First-principles data

r2SCAN meta-GGA gives BaGe2O5 (001) (Cmce) a surface energy σ of 0.36 J/m^2. an optimally tuned hybrid (PBE-based, with a spin-orbit correction) gives Sr2PbO4-type Cd2SnO4 a calculated direct–fundamental bandgap difference (optimally tuned hybrid functional) of 0.03 eV.